[hybrid DFT (HSE06)] (010) Ti3Zr2Si4 surface (space group P21/c), thickness t = 10.2 Å: work function φ = 3.15 eV
[DFT (PBEsol)] Ru6V5Mg, (001)-cut slab, approximately 13 Å thick, {110} in cubic notation, with osmium replacing the outermost ruthenium: work function φ = 5.05 eV
[r²SCAN+SOC] PtTa2Se6, Mo substituting for Ta in a sheet, 1 in 6 (remark: doubtful): work function φ = 5.05 eV
[DFT (r2SCAN)] (11-20) SnGe8C surface (space group R3m), thickness t = 3.9 Å: work function φ = 4.50 eV
[DFT (PBEsol)] (11-20) GaZr2C surface (space group R-3m), thickness t = 4.9 Å: work function φ = 3.46 eV
[hybrid DFT (HSE06)] (101) Sr4Ba3 surface (space group I4/mmm), thickness t = 9.5 Å: work function φ = 2.45 eV
[DFT (PBEsol)] Pd2NiTe2 (space group Ibam), (010) surface, 5.6 Å film: work function φ = 4.53 eV
[r²SCAN+SOC] (10-10) Y3PTe2 surface (space group P-3m1), thickness t = 14.3 Å: work function φ = 3.43 eV
[WC] (110) CaSr6Ba2 surface (space group C2/m), thickness t = 10.8 Å: work function φ = 2.35 eV
[DFT-LDA] (110) AlRuMo surface (space group I4mm), thickness t = 6.2 Å: work function φ = 4.70 eV
[DFT (r2SCAN)] SnPdSe3, nanosheet: work function φ = 5.26 eV
[DFT (r2SCAN)] (110) CsCl-type AgLa surface, thickness t = 10.6 Å: work function φ = 2.86 eV